First-principles data

Task: estimate the HSE06 result for H at an interstitial site in amorphous In-Ga-Zn oxide (In:Ga:Zn = 1:2:1 at. ratio) (mean of the values at the individual sites) (remark: a learned potential made the glass; not checked against measurements; only 14 of 32 sites gave a value; in r2SCAN it would probably ionise first at some sites; a larger cell would probably lower r2SCAN's barrier at some sites).
Answer: lowest single-hop barrier (charge -1, from H on metal to a hydroxyl) 1.19 eV

Task: estimate the HSE06 result for interstitial H in amorphous Ga-Zn oxide (Ga:Zn = 1:2) (mean over sites) (remark: a learned potential made the glass; not checked against measurements; in r2SCAN it would probably ionise first at some sites; a larger cell would probably lower r2SCAN's barrier at some sites).
Answer: lowest single-hop barrier (charge -1, from H on metal to a hydroxyl) 1.33 eV

Q: What does r2SCAN give for one H atom captured by and sitting in an O vacancy of amorphous InGaZnO<sub>4</sub> (mean of the values at the individual sites) (remark: a learned potential made the glass; not checked against measurements; in r2SCAN it would probably ionise first at some sites)?
A: The lowest single-hop barrier (charge +1, from H on metal to a hydroxyl) is 1.27 eV and the lowest single-hop barrier (charge +1, H moves among the metals) is 1.84 eV.

Q: What does HISS give for a doubly H-occupied O vacancy in amorphous indium gallium zinc oxide (In:Ga:Zn = 5:1:3) (mean of the values at the individual sites) (remark: a learned potential made the glass; not checked against measurements; a larger cell would probably lower r2SCAN's barrier at most sites)?
A: The lowest single-hop barrier (charge 0, from two H on metals to one H on metal and a hydroxyl) is 1.50 eV and the lowest single-hop barrier (charge 0, from two H on metals to H2) is 1.35 eV.

Task: estimate the HISS result for H at an interstitial site in amorphous In-Ga-Zn oxide (In:Ga:Zn = 3:1:1 at. ratio) (mean of the values at the individual sites) (remark: a learned potential made the glass; not checked against measurements; in r2SCAN it would probably ionise first at some sites).
Answer: lowest single-hop barrier (charge -1, H moves among the metals) 0.83 eV

Task: estimate the HSE06 result for an intact H<sub>2</sub> molecule in the interstitial space of amorphous In–Ga–Zn oxide (In/Ga/Zn = 10/1/1) (mean across sites adjacent to voids) (remark: a learned potential made the glass; not checked against measurements).
Answer: lowest single-hop barrier (charge 0, from H2 to one H on metal and a hydroxyl) 0.43 eV and lowest single-hop barrier (charge 0, H2 moves to another place) 1.03 eV

Task: estimate the DD-PBE0 result for a substitutional H on an O site in amorphous gallium zinc oxide (Ga/Zn = 5/1) (mean of the values at the individual sites) (remark: a learned potential made the glass; not checked against measurements).
Answer: lowest single-hop barrier (charge +1, from H on metal to a hydroxyl) 1.32 eV and lowest single-hop barrier (charge +1, H moves among the metals) 1.56 eV

Q: What does HSE06 (relaxed in HSE06) give for H at an interstitial site in amorphous In-Ga-Zn oxide (In:Ga:Zn = 3:1:2 at. ratio) (mean of the values at the individual sites) (remark: a learned potential made the glass; not checked against measurements)?
A: The lowest single-hop barrier (charge +1, the proton moves to another O) is 0.70 eV.

Q: What does HSE06 give for interstitial H in amorphous In-Ga-O with an In/Ga atomic ratio of 2/1 (mean of the values at the individual sites) (remark: a learned potential made the glass; not checked against measurements; only 12 of 32 sites gave a value; in r2SCAN it would probably ionise first at some sites; a larger cell would probably lower r2SCAN's barrier at most sites)?
A: The lowest single-hop barrier (charge -1, from H on metal to a hydroxyl) is 1.28 eV.

Q: What does HSE06 (relaxed in HSE06) give for V_O containing one H in amorphous In_1Ga_1Zn_2O_x (mean of the values at the individual sites) (remark: a learned potential made the glass; not checked against measurements)?
A: The lowest single-hop barrier (charge +1, from H on metal to a hydroxyl) is 1.23 eV and the lowest single-hop barrier (charge +1, H moves among the metals) is 1.79 eV.

Task: estimate the DD-PBE0 result for interstitial H in amorphous In-Zn oxide (In:Zn = 1:2) (mean over sites) (remark: a learned potential made the glass; not checked against measurements).
Answer: lowest single-hop barrier (charge +1, the proton moves to another O) 0.81 eV

Task: estimate the HISS result for V_O containing one H in amorphous In_1Ga_4Zn_1O_x (mean of the values at the individual sites) (remark: a learned potential made the glass; not checked against measurements).
Answer: lowest single-hop barrier (charge +1, from H on metal to a hydroxyl) 1.53 eV and lowest single-hop barrier (charge +1, H moves among the metals) 2.12 eV

Q: What does HSE06 (relaxed in HSE06) give for interstitial H in amorphous In-Ga-Zn oxide (In:Ga:Zn = 2:2:1) (mean over sites) (remark: a learned potential made the glass; not checked against measurements; only 11 of 32 sites gave a value; in r2SCAN it would probably ionise first at some sites; a larger cell would probably lower r2SCAN's barrier at most sites)?
A: The lowest single-hop barrier (charge -1, from H on metal to a hydroxyl) is 1.21 eV.

Task: estimate the HSE06 result for an O vacancy holding one H in amorphous In-Ga oxide (In:Ga = 1:2) (mean over 7 sites with 1 In + 2 Ga around the site) (remark: a learned potential made the glass; not checked against measurements).
Answer: lowest single-hop barrier (charge +1, from H on metal to a hydroxyl) 1.22 eV

Q: What does HSE06 give for interstitial H in amorphous In-Ga-Zn oxide (In:Ga:Zn = 1:1:4) (mean over 3 sites with 1 In + 1 Zn around the site) (remark: a learned potential made the glass; not checked against measurements; in r2SCAN it would probably ionise first at some sites)?
A: The lowest single-hop barrier (charge -1, H moves among the metals) is 0.91 eV.

Task: estimate the DD-PBE0 result for an interstitial H<sub>2</sub> molecule in a-InZnO with In:Zn = 1:1 (mean across sites adjacent to voids) (remark: a learned potential made the glass; not checked against measurements).
Answer: lowest single-hop barrier (charge 0, from H2 to one H on metal and a hydroxyl) 0.42 eV and lowest single-hop barrier (charge 0, H2 moves to another place) 1.09 eV

Task: estimate the HSE06 result for an O vacancy holding two H in amorphous In-Ga oxide (In:Ga = 3:1) (mean of the values at the individual sites) (remark: a learned potential made the glass; not checked against measurements; in r2SCAN it would probably ionise first at some sites).
Answer: lowest single-hop barrier (charge 0, H moves among the metals) 0.79 eV

Task: estimate the r2SCAN result for a doubly H-occupied O vacancy in amorphous indium gallium zinc oxide (In:Ga:Zn = 3:2:1) (mean of the values at the individual sites) (remark: a learned potential made the glass; not checked against measurements; in r2SCAN it would probably ionise first at some sites).
Answer: lowest single-hop barrier (charge 0, H moves among the metals) 0.75 eV and lowest single-hop barrier (charge 0, from two H on metals to one H on metal and a hydroxyl) 1.28 eV

Q: What does HSE06 give for H at an interstitial site in amorphous In-Ga-Zn oxide (In:Ga:Zn = 2:1:1 at. ratio) (mean over 8 sites with 3 In around the hydroxyl's O) (remark: a learned potential made the glass; not checked against measurements)?
A: The lowest single-hop barrier (charge +1, the proton moves to another O) is 0.75 eV.

Task: estimate the HSE06 result for H at an interstitial site in amorphous In-Ga-Zn oxide (In:Ga:Zn = 1:3:6 at. ratio) (site-averaged (3 sites) with 1 In + 1 Zn in the surrounding shell) (remark: a learned potential made the glass; not checked against measurements; in r2SCAN it would probably ionise first at some sites).
Answer: lowest single-hop barrier (charge -1, H moves among the metals) 1.00 eV

Q: What does HSE06 give for V_O containing one H in amorphous In_1Ga_3Zn_2O_x (site-averaged (5 sites) with 2 Ga + 1 Zn in the surrounding shell) (remark: a learned potential made the glass; not checked against measurements)?
A: The lowest single-hop barrier (charge +1, from H on metal to a hydroxyl) is 1.16 eV.

Task: estimate the HSE06 result for one H atom captured by and sitting in an O vacancy of amorphous In<sub>2</sub>O<sub>3</sub> (mean of the values at the individual sites) (remark: a learned potential made the glass; not checked against measurements; in r2SCAN it would probably ionise first at some sites).
Answer: lowest single-hop barrier (charge +1, from H on metal to a hydroxyl) 1.23 eV

Task: estimate the HSE06 result for amorphous Ga<sub>2</sub>O<sub>3</sub> containing an H_i defect (mean over 14 sampled sites with 2 Ga nearby) (remark: a learned potential made the glass; not checked against measurements).
Answer: lowest single-hop barrier (charge -1, from H on metal to a hydroxyl) 1.48 eV

Q: What does HSE06 give for oxygen vacancy in amorphous In–Zn–O (In:Zn = 2:1) (mean of the values at the individual sites) (remark: a learned potential made the glass; not checked against measurements)?
A: The lowest single-hop barrier (charge +2, the vacancy moves) is 0.64 eV.

Task: estimate the HISS result for oxygen vacancy in amorphous Ga–Zn–O (Ga:Zn = 1:5) (mean of the values at the individual sites) (remark: a learned potential made the glass; not checked against measurements; in r2SCAN it would probably ionise first at most sites; a larger cell would probably lower r2SCAN's barrier at most sites).
Answer: lowest single-hop barrier (charge 0, the vacancy moves) 1.97 eV

Q: What does HISS give for an intact H<sub>2</sub> molecule in the interstitial space of amorphous In–Ga–Zn oxide (In/Ga/Zn = 2/3/1) (mean across sites adjacent to voids) (remark: a learned potential made the glass; not checked against measurements)?
A: The lowest single-hop barrier (charge 0, from H2 to one H on metal and a hydroxyl) is 0.68 eV and the lowest single-hop barrier (charge 0, H2 moves to another place) is 1.05 eV.

Q: What does HSE06 give for an O vacancy holding one H in amorphous In-Ga-Zn oxide (In:Ga:Zn = 2:1:2) (mean over sites) (remark: a learned potential made the glass; not checked against measurements)?
A: The lowest single-hop barrier (charge +1, H moves among the metals) is 1.75 eV.

Task: estimate the r2SCAN result for an O vacancy holding two H in amorphous In-Ga oxide (In:Ga = 1:5) (mean over sites) (remark: a learned potential made the glass; not checked against measurements).
Answer: lowest single-hop barrier (charge 0, H moves among the metals) 0.99 eV, lowest single-hop barrier (charge 0, from two H on metals to one H on metal and a hydroxyl) 1.20 eV and lowest single-hop barrier (charge 0, from two H on metals to H2) 1.45 eV

Task: estimate the HISS result for an O vacancy holding two H in amorphous In-Ga oxide (In:Ga = 1:1) (mean of the values at the individual sites) (remark: a learned potential made the glass; not checked against measurements; a larger cell would probably lower r2SCAN's barrier at some sites).
Answer: lowest single-hop barrier (charge 0, from two H on metals to H2) 1.73 eV

Q: What does HSE06 give for interstitial H in amorphous Ga-Zn-O with an Ga/Zn atomic ratio of 2/1 (mean over 9 sites with 2 Ga around the hydroxyl's O) (remark: a learned potential made the glass; not checked against measurements)?
A: The lowest single-hop barrier (charge +1, the proton moves to another O) is 0.69 eV.

Task: estimate the HSE06 result for a doubly H-occupied O vacancy in amorphous indium gallium zinc oxide (In:Ga:Zn = 4:1:1) (mean of the values at the individual sites) (remark: a learned potential made the glass; not checked against measurements; in r2SCAN it would probably ionise first at some sites).
Answer: lowest single-hop barrier (charge 0, H moves among the metals) 0.90 eV